A Mn dopant on a B site (Mn<sub>B</sub>) in boron nitride (BN) [F-43m] (charge +2, spin 1, about Td symmetry, nucleus: B with 4 N at 1.56 to 1.57 Å, 3.63 Å from the atom with the most spin, mean of 6 alike) was studied in HSE06 (remark: in a test radical the isotropic part was over 25% off the all-electron value), where its isotropic hyperfine parameter a for ¹¹B equals 0.27 MHz and its dipolar hyperfine coupling T of ¹¹B (A∥ = a<sub>iso</sub> + 2T) equals 0.62 MHz.